Computed values

Q: What does optB88-vdW//rev-vdW-DF2 give for the reaction Rh(C2H4)2(acac)* → Rh(CH3C(O)CHC(CH2)O)(C2H4)2* + H* on Rh(111) precovered with 11.4 Al per nm² (1.57 nm² cell, acac: acetylacetonate) (remark: the same calculation in rev-vdW-DF2 missed its lab check on clean surfaces' barriers; the surface itself rearranges; it may split as it lands; the layer has a lower arrangement that the search missed; the barrier may be far too high, as the path may not begin at the reactant's lowest pose; the search may have missed a lower arrangement of the layer)?
A: The activation energy (Ea) relative to the adsorbed reactant state is 2.02 eV.

Task: estimate the RPBE//rev-vdW-DF2 result for the dissociation of adsorbed BH3 into adsorbed BH2 and H on O-precovered Ru(0001) (11.8 O atoms per nm²) (1.02 nm² of surface per periodic cell).
Answer: activation energy (Ea) relative to the adsorbed reactant state 0.18 eV, reverse barrier height, Eb,rev, from products at infinite separation on the surface 0.19 eV and transition-state destabilization relative to the clean surface, both energies referenced to the gas (positive = less stable) 1.43 eV